1. monoclinic BiAuBaSe3 (space group P21/m, No. 11), (0 0 1) surface, 9.1 Å thick film: WC (remark: doubtful: it includes the strain energy of another functional's geometry) surface energy 0.3 J/m2
2. monoclinic CrAgSrTe3 (space group P21/m, No. 11), (0 0 1) surface, 9.4 Å thick film: PBEsol surface energy 0.4 J/m2
3. NbNiSn (space group F-43m), (110) surface, 6.3 Å film: HSE06 (remark: doubtful: it includes the strain energy of another functional's geometry) surface energy 1.6 J/m2
4. rhombohedral CuNi2Co (space group R-3m, No. 166), (11-20) surface, 7.4 Å thick film: BEEF-vdW (remark: doubtful: it includes the strain energy of another functional's geometry) surface energy 2.1 J/m2
5. Mg3Sc4Al (space group P4/mmm), (110) surface, 12.3 Å film: vdW-DF2 (remark: doubtful: it includes the strain energy of another functional's geometry) surface energy 1.0 J/m2
6. orthorhombic CoYGe2 (space group Cmcm, No. 63), (0 0 1) surface, 4.1 Å thick film: r2SCAN (remark: doubtful: it includes the strain energy of another functional's geometry) surface energy 1.2 J/m2
7. tetragonal LaVO4 (lanthanum orthovanadate) (space group I41/a, No. 88), (0 0 1) surface, 11.9 Å thick film: LDA (remark: doubtful: it includes the strain energy of another functional's geometry) surface energy 0.9 J/m2
8. tetragonal IrCs2Cl4Br2 (space group I4/mmm, No. 139), (1 0 0) surface, 14.8 Å thick film: CHGNet 0.3.0 (machine-learned potential) surface energy 0.1 J/m2
9. orthorhombic WTa2Ge6 (space group C222, No. 21), (0 0 1) surface, 13.4 Å thick film: rev-vdW-DF2 (remark: doubtful: it includes the strain energy of another functional's geometry) surface energy 1.6 J/m2
10. tetragonal CuCoTi6 (space group I4/mmm, No. 139), (1 0 0) surface, 8.4 Å thick film: EAM (force field) surface energy 1.5 J/m2
11. fluorite-type uranium dinitride, (1 1 1) surface, 12.1 Å thick film: HSE06 surface energy 1.1 J/m2
12. AgOF (space group C2/m), (010) surface, 9.6 Å film: HISS (remark: doubtful: it includes the strain energy of another functional's geometry) surface energy 0.3 J/m2
13. tetragonal GaNiV (space group I4mm, No. 107), (1 1 0) surface, 3.8 Å thick film: r2SCAN+rVV10 surface energy 2.1 J/m2
14. monoclinic Au4HfSc (space group C2/m, No. 12), (0 1 0) surface, 8.8 Å thick film: r2SCAN+SOC (remark: doubtful: it includes the strain energy of another functional's geometry) surface energy 2.0 J/m2
15. tetragonal CoHfGe2 (space group P4/nmm, No. 129), (1 0 0) surface, 11.3 Å thick film: GAM (remark: doubtful: it includes the strain energy of another functional's geometry) surface energy 1.8 J/m2
16. orthorhombic ZnTa2Ti2 (space group Fmmm, No. 69), (1 0 0) surface, 6.9 Å thick film: SCAN+rVV10 (remark: doubtful: it includes the strain energy of another functional's geometry) surface energy 2.4 J/m2
17. cubic AlCuCoTa (space group F-43m, No. 216), (1 1 0) surface, 6.3 Å thick film: optB86b-vdW (remark: doubtful: it includes the strain energy of another functional's geometry) surface energy 2.3 J/m2
18. Cs2PbBrI3 (space group Immm), (001) surface, 9.5 Å film: PBEsol surface energy 0.1 J/m2
19. tetragonal SnCdK2S4 (space group I-4, No. 82), (1 0 0) surface, 18.1 Å thick film: LDA (remark: doubtful: it includes the strain energy of another functional's geometry) surface energy 0.3 J/m2
20. orthorhombic CuSbSe (space group Pnma, No. 62), (0 1 0) surface, 10.2 Å thick film: r2SCAN+D3(BJ) surface energy 0.6 J/m2
21. tetragonal Al5Ni2Pt2Rh (space group P4/mmm, No. 123), (1 1 0) surface, 8.3 Å thick film: HSEsol+SOC (remark: doubtful: it includes the strain energy of another functional's geometry) surface energy 1.7 J/m2
22. tetragonal ZrScTe (space group P4/nmm, No. 129), (1 0 1) surface, 10.9 Å thick film: LDA (remark: doubtful: it includes the strain energy of another functional's geometry) surface energy 1.7 J/m2
23. tetragonal Co3Mn (space group I4/mmm, No. 139), (1 0 0) surface, 6.9 Å thick film: MACE-MPA-0 (machine-learned potential) surface energy 2.3 J/m2
24. B1 uranium monoarsenide, (0 0 1) surface, 8.5 Å thick film: PBEsol surface energy 1.1 J/m2
25. orthorhombic Rb2TeSe2 (space group Cmc21, No. 36), (1 1 0) surface, 6.3 Å thick film: r2SCAN surface energy 0.2 J/m2
26. Ir (iridium), (3 1 1) surface, 13.9 Å thick film: LDA (remark: doubtful: it includes the strain energy of another functional's geometry) surface energy 3.5 J/m2
27. monoclinic Bi4Pt2Rh (space group C2/m, No. 12), (0 0 1) surface, 6.1 Å thick film: r2SCAN+D3(BJ)-ATM (remark: doubtful: it includes the strain energy of another functional's geometry) surface energy 1.0 J/m2
28. orthorhombic NiNbTa (space group Fddd, No. 70), (0 1 0) surface, 4.2 Å thick film: HSE06 (remark: doubtful: it includes the strain energy of another functional's geometry) surface energy 2.6 J/m2
29. tetragonal Au3Ni4 (space group I4/mmm, No. 139), (1 0 0) surface, 5.5 Å thick film: BEEF-vdW (remark: doubtful: it includes the strain energy of another functional's geometry) surface energy 1.1 J/m2
30. monoclinic AuCsSe2S (space group C2/c, No. 15), (0 0 1) surface, 10.6 Å thick film: optB88-vdW (remark: doubtful: it includes the strain energy of another functional's geometry) surface energy 0.2 J/m2
31. Y3CoAl3Sn2 (space group P-62m), (10-10) surface, 18.6 Å film: LDA (remark: doubtful: it includes the strain energy of another functional's geometry) surface energy 1.3 J/m2
32. orthorhombic AuTiHfN (space group Cmcm, No. 63), (0 0 1) surface, 8.6 Å thick film: TM (remark: doubtful: it includes the strain energy of another functional's geometry) surface energy 2.1 J/m2